The Mössbauer signal from 193Ir nuclei in trigonal strontium palladium iridium oxide SrPdIrO6 (P-31c, #163) was studied in DFT (r2SCAN), where its Ir isomer shift relative to Ir metal equals 0.87 mm/s.
Within DFT (r2SCAN), the Mössbauer signal from 193Ir nuclei in rhombohedral Y2CrIr3 intermetallic (R-3m, #166) is found to have an Ir isomer shift relative to Ir metal of 1.23 mm/s.
Within DFT (r2SCAN), the Mössbauer signal from 193Ir nuclei in tetragonal barium cobalt iridium germanide BaCoIrGe2 (I-4m2, #119) is found to have an Ir isomer shift relative to Ir metal of 0.05 mm/s.
The Mössbauer signal from 193Ir nuclei in tetragonal ZrTaCo2Ir2Zn2 (P-4m2, #115) was studied in DFT (r2SCAN), where its Ir isomer shift relative to Ir metal equals 1.08 mm/s.
Within DFT (r2SCAN), the Mössbauer signal from 193Ir nuclei in orthorhombic La3Ir2Ga3 intermetallic (Cmcm, #63) is found to have an Ir isomer shift relative to Ir metal of 1.18 mm/s.
The Mössbauer signal from 193Ir nuclei in tetragonal Ti2Ni2IrPdAl2 (P-4m2, #115) was studied in DFT (r2SCAN), where its Ir isomer shift relative to Ir metal equals 1.43 mm/s.
The Mössbauer signal from 193Ir nuclei in hexagonal La3Mg3Ir2In intermetallic (P-62m, #189) was studied in DFT (r2SCAN), where its Ir isomer shift relative to Ir metal equals 1.92 mm/s.
The 193Ir Mössbauer spectrum of TiIrSi (P-62m) was studied in DFT (r2SCAN), where its Ir isomer shift relative to Ir metal equals 0.44 mm/s.